CdMg3O8Zn4 [Pm, No. 6], neutral V_Mg (site 3 of 3), 32-atom cell, μi = μi(pure element) by MACE-MPA-0 (machine-learned potential) -> defect formation enthalpy ΔHf 6.9 eV
zirconia (ZrO2), film, in (010) orientation,, film thickness ~8 Å by TPSS -> ionisation energy 3.6 eV
GaInSSe [P-6m2, No. 187], neutral Se_S, 32-atom cell, μi = μi(pure element) by PBEsol+D3(BJ) (remark: doubtful: it includes the strain energy of another functional's geometry) -> defect formation enthalpy ΔHf 0.3 eV
fcc titanium(001) surface, d_slab = 4.1 Å by DFT-PBEsol -> surface energy 1.6 J/m²; vs lab value: Ti (P63/mmc): mean surface energy 1.7 J/m²
Cd4ClIP6 [C2, No. 5] by DFT-PBE -> static εr 17
galena (PbS) [Fm-3m], (110) surface, 4.2 Å film by DFT-HSE06 -> calculated VBM–CBM gap 2.5 eV; vs lab value: bulk PbS (Fm-3m): band gap 0.39 eV (300 K)
Mg3ZnSiGeO8 [P3m1] by HSE06@PBE -> calculated VBM–CBM gap 5.3 eV
MoSSe, sheet by DFT-HSE06 -> calculated largest energy gap near the Fermi level 2.193 eV, calculated E_LUMO − E_HOMO 2.193 eV